DFT results

## Sr2HfTiO6 in Amm2, +0.75% biaxial strain in the (001) plane
LDA results
volume: 12.7 Å³/atom

## Li2ZrWO6 in P4/m
PBEsol results
remark: doubtful
mean electron effective mass: 0.63 m_e

## VTa₃O₁₀ in No. 6, +0.75% isotropic strain within the (100) plane
r2SCANh results
theoretical smallest direct gap: 2.711 eV

## InS in No. 194
MACE-MPA-0+D3(BJ) (machine-learned potential) results
lowest optical phonon at the zone centre (negative if imaginary): 27.04 cm⁻¹

## rock-salt LaSe in No. 225
rSCAN results
remark: doubtful: it includes the strain energy of another functional's geometry
formation energy: -2.23 eV/atom
experiment: formation enthalpy = -398.5 kJ/mol (298.15 K, derived from measured atomisation enthalpy, Knudsen effusion mass spectrometry)

## MgBaLi₄Si₂ in No. 25
r2SCAN results
volume: 21.1 Å³/atom

## Sn₄Se₃S in No. 221
r2SCAN results
lowest optical phonon at the zone centre (negative if imaginary): -103.2 cm⁻¹

## PbGe2SiO8 in C2
MACE-MPA-0 (machine-learned potential) results
formation energy: -1.81 eV/atom

## GaPtY in No. 189
r2SCAN results
density of states within about 0.2 eV of the Fermi level: 0.660 states/eV per atom

## Zn₂CdMg₃O₆ in No. 8, +1% isotropic strain within the (001) plane
PBEsol results
remark: doubtful
hole mass (harmonic mean over directions): 0.965 m_e

## VHf₃S₈, two-dimensional crystal
PBEsol results
work function: 5.84 eV

## Ni₅Fe₄Mn in No. 10
PBEsol results
lattice constant a: 6.067 Å
lattice constant b: 2.457 Å
lattice constant c: 7.505 Å
density: 8.854 g/cm³
mean distance to the nearest neighbour: 2.455 Å
β of the conventional cell: 106.6 °

## GaInO₃ II
mBJ results
theoretical band gap: 3.75 eV
experiment: GaInO3 (β-Ga2O3 type, C2/m): band gap = 3.3 eV (approximate)

## Ag₃In₂Ge₂ in No. 12
PBE results
mean distance from the Ge site to its 6 nearest neighbours: 2.841 Å

## Tl₂Te₅ in No. 87
PBEsol results
formation energy: -0.01 eV/atom

## HfGeTi2O8 in Pmm2
r2SCAN+rVV10 results
mean electron effective mass: 0.54 m_e